compound & case & theory & remark & harmonic wavenumber [cm-1] & harmonic wavenumber with D in place of H [cm-1] \\
\hline
α-cristobalite SiO2(101) with 4.9 single silanols per nm² & band of the torsion of OH bonded to Si (one mode per cell) at the reacting site before the step O-Hf(OMe)3* → O-HfH(OMe)2* + H2C=O (earlier: Hf(OMe)4 monomer binds at O-H and loses OMe as MeOH), 1.6 nm² cell & r²SCAN+rVV10 & such values missed their lab check in r2SCAN+rVV10 & 776 & 554 \\